Calculated properties

According to r2SCAN, the NiF3 (11-20) surface in R-3, #148 (9.6 Å thick film) has a net moment of 0.25 μB per atom. According to HSE06, the (11-20) surface of Fe2CoNi in R3m (4.9 Å film) has a net moment of 2.30 μB per atom. At the MS1 level, MnBaP in P4/nmm, #129 shows a net moment of 0.56 μB per atom. At the LDA level, CuCd2MgO4 in Cmmm, #65 shows a net moment of 0.00 μB per atom. According to BLYP, the Cu2Ag2Co3 (100) surface in I4mm, #107 (5.3 Å thick film) has a net moment of 0.76 μB per atom. According to HSE06, a (0001) film of Li2NiO2 (about 10 Å thick) has a net moment of 0.40 μB per atom. According to PBEsol, Co in Fm-3m has a net moment of 1.61 μB per atom. When Co (Fm-3m) is measured, the saturation moment per atom is 1.8 μB (fcc). According to r²SCAN+D3(BJ)-ATM, Rb2VF2Cl4 in C2/m has a net moment of 0.11 μB per atom.